Calculated properties

Ba2CaWS6 (I4/m), -3% biaxial strain in the (001) plane, other dimensions held / DFT (PBEsol) / ⟨dNN⟩: 2.516 Å / shortest S nearest-neighbour distance: 2.325 Å / longest S bond length in the first coordination shell: 2.411 Å